With r2SCAN, we obtain for an In atom (bonded to 5 O; 3.19 Å from the defect) at an O vacancy (charge +2; the missing O was bonded to 2 In and 1 Ga; nearest metals In at 2.3 Å, In at 2.5 Å, Ga at 3.0 Å, In at 3.2 Å and Ga at 3.4 Å) in amorphous InGaZnO4 (remark: not checked against measurements; a learned potential made the glass; without the cell's charged background, about 0.2 eV higher per unit of positive charge; with the core hole its sign may differ) an initial-state In 1s binding-energy shift (relative to its element's mean in the defect-free film) of 0.09 eV and an initial-state In 1s binding-energy shift (relative to the same atom without the defect) of -0.06 eV.